First-principles data

Pd3Be on amorphous Al2O3 by r²SCAN (remark: a learned potential made the glass) => work function of the parted electrode 4.659 eV, unrelaxed work of separation 1.414 J/m²
Sr3Co/a-Al2O3 interface by r²SCAN (remark: a learned potential made the glass) => work function of the parted electrode 2.555 eV
crystalline MoTc/a-HfO2 interface, with 7 O/nm² at the interface by r²SCAN (remark: a learned potential made the glass) => work function of the parted electrode 5.520 eV, unrelaxed work of separation 2.623 J/m²
crystalline Hf3TaC4/a-Al2O3 interface by r²SCAN (remark: a learned potential made the glass) => work function of the parted electrode 3.447 eV, unrelaxed work of separation 1.427 J/m²
Al3Mo/a-Al2O3 interface by r²SCAN (remark: a learned potential made the glass) => work function of the parted electrode 4.170 eV, unrelaxed work of separation 1.403 J/m²
crystalline Au3W/a-Al2O3 interface by r²SCAN (remark: a learned potential made the glass) => work function of the parted electrode 4.939 eV, unrelaxed work of separation 1.289 J/m²
crystalline W3TaN4 on amorphous HfO2 with 4.5 O/nm² between them by r²SCAN (remark: a learned potential made the glass) => work function of the parted electrode 5.888 eV
Co3Ru/a-ZrO2 interface by r²SCAN (remark: a learned potential made the glass) => work function of the parted electrode 4.396 eV, unrelaxed work of separation 1.999 J/m²
crystalline OsPd/a-HfO2 interface by r²SCAN (remark: a learned potential made the glass) => work function of the parted electrode 5.274 eV, unrelaxed work of separation 1.501 J/m²
crystalline TaTi on amorphous HfSiO4 with 2 O/nm² between them by r²SCAN (remark: a learned potential made the glass) => work function of the parted electrode 4.304 eV, unrelaxed work of separation 2.050 J/m²
crystalline Ru/a-ZrO2 interface, with 2 O/nm² at the interface by r²SCAN (remark: a learned potential made the glass) => work function of the parted electrode 5.467 eV, unrelaxed work of separation 1.877 J/m²
crystalline Hf3NbN4 on amorphous Al2O3 by r²SCAN (remark: a learned potential made the glass) => work function of the parted electrode 4.435 eV, unrelaxed work of separation 0.942 J/m²
crystalline W3ScN4/a-HfO2 interface, with 2 O/nm² at the interface by r²SCAN (remark: a learned potential made the glass) => work function of the parted electrode 4.542 eV, unrelaxed work of separation 3.767 J/m²
crystalline CuPt/a-ZrO2 interface by r²SCAN (remark: a learned potential made the glass) => work function of the parted electrode 5.289 eV, unrelaxed work of separation 1.140 J/m²
crystalline RuW/a-HfO2 interface, with 7 O/nm² at the interface by r²SCAN (remark: a learned potential made the glass) => work function of the parted electrode 5.599 eV, unrelaxed work of separation 1.920 J/m²
largely disordered La3Ti/a-HfO2 interface by r²SCAN (remark: a learned potential made the glass) => work function of the parted electrode 2.771 eV, unrelaxed work of separation 3.900 J/m²
largely disordered Ba3Cu on amorphous ZrO2 by r²SCAN (remark: a learned potential made the glass) => work function of the parted electrode 2.385 eV, unrelaxed work of separation 3.060 J/m²
crystalline Ta3HfN4/a-HfO2 interface, with 4.5 O/nm² at the interface by r²SCAN (remark: a learned potential made the glass) => work function of the parted electrode 5.776 eV
crystalline WZrC2/a-HfO2 interface, with 7 O/nm² at the interface by r²SCAN (remark: a learned potential made the glass) => work function of the parted electrode 5.073 eV
crystalline Ta3MoN4/a-HfO2 interface by r²SCAN (remark: a learned potential made the glass) => work function of the parted electrode 5.031 eV, unrelaxed work of separation 1.308 J/m²
Rh3Mo/a-HfO2 interface by r²SCAN (remark: a learned potential made the glass) => work function of the parted electrode 4.442 eV, unrelaxed work of separation 1.865 J/m²
Tc3Al/a-ZrO2 interface by r²SCAN (remark: a learned potential made the glass) => work function of the parted electrode 4.212 eV, unrelaxed work of separation 2.426 J/m²
crystalline TcW/a-HfSiO4 interface, with 4.5 O/nm² at the interface by r²SCAN (remark: a learned potential made the glass) => work function of the parted electrode 5.181 eV, unrelaxed work of separation 1.355 J/m²
crystalline Ni3Rh/a-HfO2 interface, with 7 O/nm² at the interface by r²SCAN (remark: a learned potential made the glass) => work function of the parted electrode 5.703 eV, unrelaxed work of separation 2.273 J/m²
NbW on amorphous HfO2 by r²SCAN (remark: a learned potential made the glass) => work function of the parted electrode 3.758 eV, unrelaxed work of separation 2.855 J/m²
crystalline Hf3NbC4/a-ZrO2 interface by r²SCAN (remark: a learned potential made the glass) => work function of the parted electrode 3.379 eV, unrelaxed work of separation 2.238 J/m²
crystalline Pd/a-HfO2 interface, with 2 O/nm² at the interface by r²SCAN (remark: a learned potential made the glass) => work function of the parted electrode 5.878 eV, unrelaxed work of separation 1.720 J/m²
crystalline W3NbC4 on amorphous Al2O3 with 7 O/nm² between them by r²SCAN (remark: a learned potential made the glass) => work function of the parted electrode 5.480 eV
Ta3Hf/a-Al2O3 interface by r²SCAN (remark: a learned potential made the glass) => work function of the parted electrode 3.650 eV, unrelaxed work of separation 3.364 J/m²
largely disordered Sr/a-Al2O3 interface, with 4.5 O/nm² at the interface by r²SCAN (remark: a learned potential made the glass) => work function of the parted electrode 2.787 eV
crystalline Zr3Ag/a-Al2O3 interface by r²SCAN (remark: a learned potential made the glass) => work function of the parted electrode 3.587 eV, unrelaxed work of separation 3.069 J/m²
crystalline WN/a-Al2O3 interface, with 7 O/nm² at the interface by r²SCAN (remark: a learned potential made the glass) => work function of the parted electrode 6.393 eV